Calculated properties

Calculations on a single oxygen vacancy near the interface between (100)-oriented orthorhombic Hf0.5Zr0.5O2 and the amorphous SiO2 beneath it (interface 1 + 0.7 Å into o-Hf0.5Zr0.5O2, 1 hafnium + 1 zirconium neighbours) with HSE06 (remark: one site in one model; shallow levels aren't counted) yield a stable charge q for EF at the VBM of orthorhombic Hf0.5Zr0.5O2 of 2 e and a thermodynamically stable charge state at EF = E_CBM of orthorhombic Hf0.5Zr0.5O2 of 0.00 e.